Calculated properties

* TlAcCl4 (Pnma): r2SCAN+rVV10 nearest-neighbour Ac–Cl distance 2.98 Å, nearest-neighbour Tl–Cl distance 3.10 Å
* HfGaGe (hafnium gallium germanide) (Cmcm, No. 63): r2SCAN shortest Ga–Ga distance 2.68 Å, nearest-neighbour Hf–Ge distance 2.72 Å
* Sc3CrAl3Si2 (scandium chromium aluminum silicide) (P-62m, No. 189): r2SCAN nearest-neighbour Al–Si distance 2.55 Å, nearest-neighbour Cr–Al distance 2.61 Å, nearest-neighbour Sc–Cr distance 2.80 Å
* Sc4GeSiN2 (P-6m2): r2SCAN nearest-neighbour Sc–N distance 2.22 Å, nearest-neighbour Sc–Si distance 2.82 Å, nearest-neighbour Sc–Ge distance 2.86 Å
* La8CuGe5 (lanthanum copper germanide) (I-4, No. 82): r2SCAN nearest-neighbour La–Cu distance 3.04 Å, nearest-neighbour La–Ge distance 3.05 Å
* Tl2MgVCl6 (P21/c): r2SCAN+U nearest-neighbour Mg–Cl distance 2.50 Å, nearest-neighbour V–Cl distance 2.51 Å, nearest-neighbour Tl–Cl distance 3.26 Å
* Ba2Mg2Zn15 (R-3m): r2SCAN shortest Zn–Zn distance 2.64 Å, shortest Mg–Mg distance 2.82 Å, nearest-neighbour Ba–Mg distance 3.31 Å
* SrCaSi (P4/nmm): r2SCAN nearest-neighbour Ca–Si distance 3.14 Å, nearest-neighbour Sr–Si distance 3.26 Å
* Sc6CBi2 (Fm-3m, No. 225): r2SCAN nearest-neighbour Sc–C distance 2.27 Å, nearest-neighbour Sc–Bi distance 3.23 Å
* BaAu6Si2 (barium gold silicide) (P4/mmm, No. 123): r2SCAN nearest-neighbour Au–Si distance 2.37 Å, nearest-neighbour Ba–Au distance 3.27 Å
* CsRb2Ca2Cl7 (cesium rubidium calcium chloride) (I4/mmm, No. 139): r2SCAN+rVV10 nearest-neighbour Ca–Cl distance 2.66 Å, nearest-neighbour Rb–Cl distance 3.18 Å, nearest-neighbour Cs–Cl distance 3.75 Å
* LiCuBr2 (lithium copper bromide) (I-42d, No. 122): r2SCAN nearest-neighbour Cu–Br distance 2.46 Å, nearest-neighbour Li–Br distance 2.52 Å
* AgCo2Br6 (silver cobalt bromide) (C2/c, No. 15): r2SCAN+U+rVV10 nearest-neighbour Co–Br distance 2.41 Å, nearest-neighbour Ag–Br distance 2.60 Å
* Sc-Cd-Sn compound ScCd2Sn (P4/mmm, No. 123): r2SCAN shortest Cd–Cd distance 3.05 Å, nearest-neighbour Sc–Sn distance 3.05 Å
* TlCaErBr6 (thallium calcium erbium bromide) (P-31c, No. 163): r2SCAN+rVV10 nearest-neighbour Er–Br distance 2.77 Å, nearest-neighbour Ca–Br distance 2.88 Å, nearest-neighbour Tl–Br distance 3.27 Å
* TlBe2VF8 (thallium beryllium vanadium fluoride) (R-3, No. 148): r2SCAN+U nearest-neighbour Be–F distance 1.49 Å, nearest-neighbour V–F distance 1.94 Å, nearest-neighbour Tl–F distance 2.90 Å
* GeP2 (Pbam, No. 55): r2SCAN+rVV10 shortest P–P distance 2.28 Å, nearest-neighbour Ge–P distance 2.31 Å
* In24Sn5 (I-43m): r2SCAN shortest Sn–Sn distance 3.05 Å, shortest In–In distance 3.18 Å
* SrGeSe2 (Pmn21, No. 31): r2SCAN+rVV10 nearest-neighbour Ge–Se distance 2.66 Å, nearest-neighbour Sr–Se distance 3.02 Å
* C10H12CuN6S2 (P21/c, No. 14): r2SCAN+rVV10 nearest-neighbour C–H distance 1.08 Å, nearest-neighbour C–N distance 1.18 Å, nearest-neighbour C–S distance 1.61 Å, nearest-neighbour Cu–N distance 1.92 Å
* V8Ga4CN3 (P-3m1, No. 164): r2SCAN nearest-neighbour V–C distance 2.00 Å, nearest-neighbour V–N distance 2.00 Å, nearest-neighbour V–Ga distance 2.68 Å
* BiIn2IrO8 (bismuth indium iridium oxide) (Cmmm, No. 65): r2SCAN nearest-neighbour Ir–O distance 1.92 Å, nearest-neighbour Bi–O distance 2.07 Å, nearest-neighbour In–O distance 2.12 Å
* GeB3 (Imma, No. 74): r2SCAN shortest B–B distance 1.74 Å, nearest-neighbour Ge–B distance 2.02 Å
* Pd7AuGa2 (I4/mmm): r2SCAN nearest-neighbour Pd–Ga distance 2.48 Å, nearest-neighbour Pd–Au distance 2.82 Å, shortest Pd–Pd distance 2.82 Å
* Ti2Pd3Zn (P4mm): r2SCAN nearest-neighbour Ti–Pd distance 2.61 Å, nearest-neighbour Pd–Zn distance 2.65 Å
* CuInS2 (R3m): r2SCAN nearest-neighbour Cu–S distance 2.28 Å, nearest-neighbour In–S distance 2.55 Å
* Zr-Fe-Ga compound Zr2Fe3Ga4 (Fmmm, No. 69): r2SCAN shortest Fe–Fe distance 2.52 Å, shortest Ga–Ga distance 2.52 Å, nearest-neighbour Zr–Ga distance 2.94 Å
* K2(PF6)Br (C2/m, No. 12): r2SCAN nearest-neighbour P–F distance 1.61 Å, nearest-neighbour K–F distance 2.77 Å, nearest-neighbour K–Br distance 3.37 Å
* Cr-Pd-Zn compound CrPd5Zn2 (Pbam, No. 55): r2SCAN nearest-neighbour Cr–Pd distance 2.52 Å, nearest-neighbour Pd–Zn distance 2.61 Å
* Tl2BeSnS4 (thallium beryllium tin sulfide) (I-4, No. 82): r2SCAN+rVV10 nearest-neighbour Be–S distance 2.12 Å, nearest-neighbour Sn–S distance 2.41 Å, nearest-neighbour Tl–S distance 3.12 Å
* Sr8Ga2Ge (C2/m): r2SCAN nearest-neighbour Sr–Ga distance 3.21 Å, nearest-neighbour Sr–Ge distance 3.33 Å
* Y-Co-Al compound Y8CoAl3 (P63mc, No. 186): r2SCAN nearest-neighbour Y–Co distance 2.72 Å, nearest-neighbour Y–Al distance 3.01 Å